Computed values

Task: estimate the HSE06 result for B24AuSi7 (#1) (middle pair).
Answer: calculated largest energy gap near the Fermi level 0.397 eV and calculated gap between the highest occupied and lowest unoccupied levels 0.397 eV

Task: estimate the PET-OMat-S (machine-learned potential) result for the MnFe4(001) surface (#139) (14.0-Å-thick slab).
Answer: E_surf 2.61 J m⁻²